Computed values

Sc(CH3C(O)CHC(CH2)O) adsorbed on Al/Sc-terminated Al3Sc(111)
functional: rev-vdW-DF2
smallest bond length between Sc of the adsorbate and Al of the surface: 2.75 Å
shortest Sc-Sc bond length at the adsorbate/surface interface: 3.34 Å
smallest bond length between C of the adsorbate and Sc of the surface: 2.60 Å
smallest bond length between O of the adsorbate and Sc of the surface: 2.21 Å
longest C–C bond in the adsorbed species: 1.50 Å
longest Sc–O bond in the adsorbed species: 2.04 Å

4H-SiC, V_Si-O_i associate, 4H polytype, charge +1, spin 1/2, on the hexagonal site of Si, about Cs symmetry, nucleus: Si with 4 C at 1.87 to 1.90 Å, 4.57 Å from the atom with the most spin, mean of 2 alike
functional: HSE06 hybrid DFT
remark: a lower, rearranged state exists; the isotropic part lacks core polarization
isotropic hyperfine interaction with the ²⁹Si nucleus: -9.37 MHz
²⁹Si dipolar hyperfine coupling T (A∥ = a_iso + 2T): -1.29 MHz

second intermediate in the aqueous cleavage of the Si-O bond of Si(OH)3-OGa(OH)2(H2O) (a cluster model of a silicate of Ga) by water, 3 further explicit waters, in pure water, associative path; at this point: adduct
functional: ωB97M-V/SMD//B3LYP-D4
Wiberg bond index (WBI) for the Si-O bond to the departing group: 0.41
IAO charge on the central Si atom: 1.88 e
IAO partial charge of the leaving oxygen atom: -0.84 e

gas-phase reaction Al(CH3CH(CH3)O)(C2H5)2 → Al(C2H5)2(CH3) + CH3CHO
functional: transition-state theory on PBE0-D3(BJ) with Lindemann falloff
remark: the same calculation in ωB97M-V missed its lab check on main-group rates; the saddle lies below the separated products
log10 of the first-order rate constant in s⁻¹ at 300 °C under 100 Pa of N2: -1.0

amorphous indium gallium zinc oxide with an atomic ratio of In:Ga:Zn = 5:1:3, O atom (neighbours In at 2.12 Å (which has 5 O), In at 2.13 Å (5 O), In at 2.17 Å (5 O); 2.41 Å from the defect) at an O vacancy (charge +1; the missing O was bonded to 3 In and 1 Zn; nearest metals Zn at 1.9 Å, In at 2.1 Å, In at 2.2 Å, In at 2.8 Å and Zn at 3.0 Å)
functional: LAK on r2SCAN geometries
remark: not checked against measurements; a learned potential made the glass; it may ionize in a larger cell; this form is never the stable one in HSE06
isotropic ¹⁷O hyperfine constant a_iso: -63.2 MHz
principal value of A(¹⁷O) with the smallest magnitude: -56.6 MHz
principal value of A(¹⁷O) with the second-largest magnitude: -56.6 MHz
largest-magnitude principal value of the ¹⁷O hyperfine tensor: -76.4 MHz

bare (-111) surface of monoclinic HfO2, C atom (in C5HF6O2; bonded to 3 F and C; C-F 1.34 to 1.35 Å, C-C 1.55 Å) of reacted hexafluoroacetylacetone (enol) (split into C5HF6O2 (on Hf) and H (on O)), coverage 0.76 × 10¹⁴ cm⁻²
functional: PBEsol ΔSCF on r2SCAN+rVV10 geometries
remark: its lab check passed, but had no case like this; other products may be lower
C 1s XPS binding energy referred to the vacuum level of the surface before adsorption and calibrated to a single measured peak: 297.50 eV

cluster of 4 Co atoms on a single layer of 1T-HfS2, most stable structure located, not reacted with the substrate
functional: rev-vdW-DF2
remark: the same calculation in r2SCAN+rVV10 missed its lab check; rests on an intact structure that is metastable against reacting with the surface; the flat form isn't level
energy to remove one atom from the cluster as an isolated adatom: -0.19 eV
binding energy relative to separate adsorbed clusters of 2 and 2 atoms (positive if bound): 0.46 eV

Al2Ca (Fd-3m, #227), off-center Cl on Al's site
functional: GGA-PBEsol
remark: not checked against measurements
E_f − E_f,min for Cl sites, Al-rich limit bounded by zero native defect formation energy: 0.56 eV
E_f − E_f,min for Cl sites, Ca-rich limit bounded by zero native defect formation energy: 0.00 eV
defect formation energy relative to the lowest-energy Cl site, with chemical potentials halfway between their extremes: 0.00 eV